Computed values

- SnPb2S2Se [#8]: PBE lowest optical phonon at the zone centre (negative if imaginary) 41.47 cm⁻¹
- ordered TaW0.5Mo0.5Si4 [#35]: PET-OMat-S (machine-learned potential) lowest optical phonon at the zone centre (negative if imaginary) 97.74 cm⁻¹
- Ni2CoMn [#47]: PET-OMat-S (machine-learned potential) (remark: not the ground state) lowest optical phonon at the zone centre (negative if imaginary) 134.1 cm⁻¹
- ZnSiSb2 [R3m]: PET-OMAD-S (machine-learned potential) lowest optical phonon at the zone centre (negative if imaginary) 40.89 cm⁻¹
- Hg2SSe [P3m1]: PBEsol lowest optical phonon at the zone centre (negative if imaginary) 21.11 cm⁻¹
- PbGeCSi [#156]: MACE-MPA-0 (machine-learned potential) lowest optical phonon at the zone centre (negative if imaginary) 63.23 cm⁻¹
- CoCuAl [F-43m]: SevenNet-l3i5 (machine-learned potential) lowest optical phonon at the zone centre (negative if imaginary) 244.9 cm⁻¹
- PdPtSi2 [#26]: PET-MAD-S 1.6 (machine-learned potential) lowest optical phonon at the zone centre (negative if imaginary) 46.53 cm⁻¹
- Li2GeWO6 [#148]: PET-OMAD-S (machine-learned potential) lowest optical phonon at the zone centre (negative if imaginary) -112.0 cm⁻¹
- MoTaC2 [#187]: PBEsol lowest optical phonon at the zone centre (negative if imaginary) 160.7 cm⁻¹
- ScZnInO4 [R3m]: PBEsol lowest optical phonon at the zone centre (negative if imaginary) 78.85 cm⁻¹, mean electronic relative permittivity 4.652
- ZrTiSn2 [Pmn21]: PBEsol lowest optical phonon at the zone centre (negative if imaginary) 68.42 cm⁻¹
- ordered Sc0.8In0.2N [#87]: PBE lowest optical phonon at the zone centre (negative if imaginary) 160.7 cm⁻¹, mean electronic relative permittivity 9.956, long-wavelength refractive index (mean over directions) 3.155
- SnGeS2Se2 [C2/m]: LDA lowest optical phonon at the zone centre (negative if imaginary) 73.92 cm⁻¹
- CdHgSeTe [P3m1]: LDA lowest optical phonon at the zone centre (negative if imaginary) 24.21 cm⁻¹
- ordered TiSi0.5Ge0.5 [#31]: MACE-MPA-0 (machine-learned potential) lowest optical phonon at the zone centre (negative if imaginary) 114.1 cm⁻¹
- AlIn2PAs2 [#8]: MACE-MPA-0 (machine-learned potential) lowest optical phonon at the zone centre (negative if imaginary) 65.66 cm⁻¹
- MoTaV2C4 [#12]: PET-OMAD-S (machine-learned potential) lowest optical phonon at the zone centre (negative if imaginary) -90.15 cm⁻¹
- Al5Co [#10]: PBEsol lowest optical phonon at the zone centre (negative if imaginary) 109.3 cm⁻¹
- ordered AlP0.5As0.5 [#160]: PBEsol lowest optical phonon at the zone centre (negative if imaginary) 85.09 cm⁻¹, mean electronic relative permittivity 8.911
- NiCoFe2B2 [#42]: PET-OMat-S (machine-learned potential) lowest optical phonon at the zone centre (negative if imaginary) 117.0 cm⁻¹
- BiSbGa2Te6 [#6]: SevenNet-0+D3(BJ) (machine-learned potential) lowest optical phonon at the zone centre (negative if imaginary) 24.24 cm⁻¹
- TiMo3N2 [Imm2]: MACE-MPA-0 (machine-learned potential) lowest optical phonon at the zone centre (negative if imaginary) 97.09 cm⁻¹
- PbSn4Se5 [I4/mmm]: PBEsol lowest optical phonon at the zone centre (negative if imaginary) 27.90 cm⁻¹
- ZnGeBr6 [R3]: PBE+D3(BJ) lowest optical phonon at the zone centre (negative if imaginary) 59.34 cm⁻¹, mean electronic relative permittivity 4.948, long-wavelength refractive index (mean over directions) 2.224
- TiVC2 [P4/mmm]: PBEsol lowest optical phonon at the zone centre (negative if imaginary) 291.5 cm⁻¹
- Sn3S2Se4 [Cm]: MACE-MPA-0+D3(BJ) (machine-learned potential) lowest optical phonon at the zone centre (negative if imaginary) 49.56 cm⁻¹
- NaLaGa8 [C2/m]: PBE lowest optical phonon at the zone centre (negative if imaginary) 33.92 cm⁻¹
- Y2Sc2InN5 [C2/m]: PBEsol lowest optical phonon at the zone centre (negative if imaginary) 96.41 cm⁻¹
- BeGePAs [#160]: PBEsol lowest optical phonon at the zone centre (negative if imaginary) 79.57 cm⁻¹
- Ta2BP [#166]: SevenNet-l3i5 (machine-learned potential) lowest optical phonon at the zone centre (negative if imaginary) 114.5 cm⁻¹
- Sn2CuAu [#164]: SevenNet-0 (machine-learned potential) lowest optical phonon at the zone centre (negative if imaginary) 56.97 cm⁻¹